{"formula": "GeSiAs2O", "sg": "Cc", "case": "under biaxial strain of -3.6% in the (100) plane, other dimensions fixed", "xc": "LDA", "electron band mass [mₑ]": 0.28}
{"formula": "La2ScAlO6", "sg": "I4/m", "case": "+2% uniaxial deformation along [100]", "xc": "PBEsol", "electron band mass [mₑ]": 0.69}
{"formula": "PtZnO2", "sg": "P4/nmm", "xc": "rev-vdW-DF2", "remark": "doubtful", "electron band mass [mₑ]": 0.20}
{"formula": "Ba2SbVO6", "sg": "Amm2", "xc": "PBE", "remark": "doubtful", "electron band mass [mₑ]": 3.30}